rev-vdW-DF2 run on hydroxylated (101) face of α-cristobalite SiO₂ with 4.9 OH nm⁻² present as single silanols, band of the Si-O stretch of O bonded to C and Si (mixed with the symmetric Si-C stretch of CH3 bonded to Si; one mode per cell) at the reacting site after the step O-H* + SiMe3(OEt) → O-SiMe2(OEt)* + CH4, cell covering 1.6 square nanometres (remark: not checked against measurements; the product may have lower forms) finished: infrared intensity (per cell, field normal to the surface) = 12 km/mol
rev-vdW-DF2 run on (0001)-oriented β-Si₃N₄ with 6.0 NH₂ and 6.0 NH surface species per nm², band of the symmetric N-H stretch of weakly hydrogen-bonded NH2 bonded to Si (one mode per cell) at the reacting site before the step N-H* + B2H6 → N-B2H5* + H2, cell covering 1.5 square nanometres (remark: not checked against measurements) finished: infrared intensity (per cell, field normal to the surface) = 0.1 km/mol
r2SCAN+rVV10 run on (110)-oriented silicon with hydrogen surface termination outside the reaction site, band of the Ge-Si stretch of SiH3 bonded to Ge (one mode per cell) at the reacting site after the step Si2H6(g) → SiH3* + SiH3* (at two bonded surface atoms (bare Si and bare Ge)), cell covering 1.3 square nanometres (remark: not checked against measurements; the product may have lower forms; less sure, as it couples to atoms that were held) finished: infrared intensity (per cell, field normal to the surface) = 0.0 km/mol